r²SCAN+SOC run on Pd2Zn3 [R-3m], In(Zn) (next to 6 Pd and 8 Zn), site fraction 1/21 finished: near-Fermi-level density of states (DOS, window half-width ≈ 0.4 eV) = 0.218 states/eV per atom
HSE06+D3(BJ) run on MoReS2Te2 [P3m1], Nb(Re) (site 1 of 2), site fraction 1/6 finished: near-Fermi-level density of states (DOS, window half-width ≈ 0.4 eV) = 0.290 states/eV per atom
HSE06 hybrid DFT run on Hf3Ge2 [P4/mbm] finished: near-Fermi-level density of states (DOS, window half-width ≈ 0.4 eV) = 0.493 states/eV per atom
r²SCAN-L run on V3Ga2N [P4132] finished: near-Fermi-level density of states (DOS, window half-width ≈ 0.4 eV) = 0.625 states/eV per atom
HSE06 hybrid DFT run on Zr4CN3 [P-1], P(C), site fraction 1/4 finished: near-Fermi-level density of states (DOS, window half-width ≈ 0.4 eV) = 0.260 states/eV per atom
DFT-LDA run on Sc2AsSe [P4/mmm], neutral As-on-Sc antisite (next to 4 As and 2 Se), 32-atom cell finished: near-Fermi-level density of states (DOS, window half-width ≈ 0.4 eV) = 0.435 states/eV per atom
r2SCAN meta-GGA run on BaAg6In6 [C2/m] finished: near-Fermi-level density of states (DOS, window half-width ≈ 0.4 eV) = 0.301 states/eV per atom
HSE06 hybrid DFT run on La6Rh2CoPt [R3], Ag(Rh) (next to 1 Co and 6 La), site fraction 1/8 finished: near-Fermi-level density of states (DOS, window half-width ≈ 0.4 eV) = 0.608 states/eV per atom